Calculations on a perfect crystal of L12 Al3Sc (pulled normal to (210) at 0 K with the lateral lattice held and no shear, in its smallest cell, which allows no slip) with PBEsol (remark: not checked against measurements) yield an ideal tensile strength (the highest normal stress) of 16.6 GPa.
Calculations on the Ir Σ5 (310)[001] symmetric tilt grain boundary (fcc) (pulled perpendicular to the grain boundary at fixed cross-section and 0 K, 44-site bicrystal cell, 3.9 Å across at minimum, grains 14 Å thick, energy cutoff of 450 eV) with RPBE (remark: not checked against measurements; usually a few % past an instability) yield an ideal tensile strength (the highest normal stress) of 27.3 GPa.
With RPBE, we obtain for an ordered alloy with Ca substituting for 1 of 16 W atoms in tungsten [Im$\bar{3}$m, cubic] (uncharged W$_{15}$Ca ordered cell, symmetry Pm-3m, pulled along [100] under uniaxial stress) (remark: not checked against measurements; earlier instabilities weren't tested) an ideal tensile strength (first peak of the true stress) of 23.7 GPa, an engineering tensile strain at the peak stress of 13.9 % and a change in the ideal tensile strength from the pure host's of -13.5 %.
Calculations on an ordered alloy with Fe on 1 of 8 Ti sites in TiN [Fm-3m] (neutral Ti7FeN8 cell of symmetry Fm-3m, in tension along [100], other stresses relaxed) with PBEsol (remark: not checked against measurements; earlier instabilities weren't tested; the pure host has one before its peak) yield an ideal tensile strength (first peak of the true stress) of 31.9 GPa, an engineering tensile strain at the peak stress of 13.1 % and a change in the ideal tensile strength from the pure host's of -10.1 %.
With RPBE, we obtain for an ordered alloy with As substituting for 1 of 16 Ru atoms in ruthenium [P6$_{3}$/mmc, hexagonal] (electrically neutral P$\bar{6}$m2 cell of Ru$_{15}$As, tensile test along [0001], fully relaxed apart from the imposed strain) (remark: not checked against measurements; earlier instabilities weren't tested; the pure host has one before its peak) an ideal tensile strength (first peak of the true stress) of 29.9 GPa, an engineering tensile strain at the peak stress of 11.2 % and a change in the ideal tensile strength from the pure host's of -25.0 %.
Calculations on a perfect crystal of CsCl-type RuAl (pulled normal to (111) at 0 K with the lateral lattice held and no shear, in its smallest cell, which allows no slip) with r2SCAN (remark: not checked against measurements; a magnetic state lies lower at the highest stress) yield an ideal tensile strength (the highest normal stress) of 33.3 GPa.
Calculations on cadmium sulfide [P6$_{3}$mc, hexagonal] (wurtzite phase, under uniaxial tensile stress in the [10$\bar{1}$0] direction) with HSE06 on r2SCAN geometries (remark: the same calculation in r2SCAN missed its lab check) yield an ideal tensile strength (estimated at r2SCAN's peak strain) of 10.5 GPa.
With r2SCAN, we obtain for aluminum arsenide [F$\bar{4}$3m, cubic] (tensile axis [100], superimposed isotropic tension held at 2 GPa, remaining stresses relaxed, with the hydrostatically expanded crystal as the stress and strain reference) (remark: not checked against measurements) an ideal tensile strength (first peak of the true stress) of 24.0 GPa and an engineering tensile strain at the peak stress of 35 %.